Computed values

When Na2CuF4 in P2_1/c is calculated with DFT-PBE, the total magnetic moment per atom is 0.0 μB per atom.
We ran DFT-r2SCAN on CaMoF6 in Fm-3m and found that its maximum magnetic moment on an individual atom is 1.08 Bohr magnetons, its μ_0M_s is 0.00 T and its energy of the lowest non-ferromagnetic order relative to the ferromagnetic state is -2 meV per magnetic atom.
When Cs2MgH4 in I4/mmm is calculated with DFT-HSE06, the calculated E_g is 2.5 eV.
We ran a study of an altermagnet's splitting in HSE06 (with r²SCAN+rVV10's k-mesh correction) on MgMnSe2 in Pna21 (remark: from a coarse k-mesh) and found that its average altermagnetic splitting ⟨ΔE⟩ from HSE06 is 0.009 eV.